{"formula": "CrSi3", "sg": "P2/c", "xc": "r2SCAN", "volume [Å3/atom]": 14}